Calculated properties

| Crystal | Symmetry | Theory | Result |
|---|---|---|---|
| AlVO<sub>4</sub> (aluminium orthovanadate) | C2/m, #12 | DFT (r2SCAN) | formation energy from the elements -2.85 eV atom⁻¹ |
| BeO<sub>8</sub>SiTa<sub>2</sub> | I-4m2, #119 | hybrid DFT (HSE06) | formation energy from the elements -2.85 eV atom⁻¹ |
| HfTiSn2O6 | R3m | DFT (r2SCAN) | ρ 6.92 g/cc; formation energy ΔE<sub>cp</sub> relative to the most competing phases 140 meV atom⁻¹; cohesive energy 6.02 eV atom⁻¹ |
| OsTi<sub>2</sub>W | Fm-3m, #225 | DFT (r2SCAN) | incompressibility 230 GPa |
| AgCu4CdSn2Te4Se4 | P-42m | r²SCAN with the coupling to phonons | electronic specific heat coefficient γ calculated with r2SCAN 15.46 mJ/(mol K²) |
| Ta2Cr4Si5 | Ibam | DFT (r2SCAN) | largest atomic magnetic moment 1.65 Bohr magnetons; J<sub>s</sub> 0.00 T; magnitude of the spin polarisation P at the Fermi energy 0.00 %; energy of the lowest non-ferromagnetic order relative to the ferromagnetic state -12 meV per magnetic atom |
| Bi<sub>7</sub>Sm<sub>3</sub> | Immm, #71 | r²SCAN with the coupling to phonons | electronic specific heat coefficient γ calculated with r2SCAN 23.89 mJ/(mol K²) |
| BiLaS (111) | P4/nmm, #129 | DFT (r2SCAN) | surface energy per unit area 0.46 J m⁻² |
| NNaSn | P6<sub>3</sub>mc, #186 | r²SCAN+rVV10, for one domain at 0 K | magnitude of d<sub>33</sub> along [001] 3.0 pC/N |
| BaPd<sub>4</sub>Sb<sub>4</sub> (112) | Cmcm, #63 | DFT (r2SCAN) | work function Φ 3.99 eV |
| ScAlO<sub>3</sub> (scandium orthoaluminate) | P6<sub>3</sub>/mmc, #194 | a fit to the RPA's screening (on r²SCAN's bands) | screening parameter μ 1.46 Å⁻¹ |
| ZrCoIn | P-62m | DFT (r2SCAN) | incompressibility 125 GPa |